First-principles data

Si dangling bond back-bonded to one Ge, one O and one Si near the interface of HfO2/SiO2 on Si0.5Ge0.5(001) pseudomorphically strained to Si (0.7 Å into the Si0.5Ge0.5 from interface 1, the upper (001) face of Si0.5Ge0.5 against SiO2, total charge 0, reaction: Si• + H2O → Si-OH + H) was studied in r2SCAN+rVV10 (remark: one path at one site in one model; the released atom ends up bonded, not free; r2SCAN's zero-point terms may not suit the hybrids; not checked against measurements), where its energy of the transition state relative to the neutral dangling bond alone and H2O in the gas equals 0.08 eV.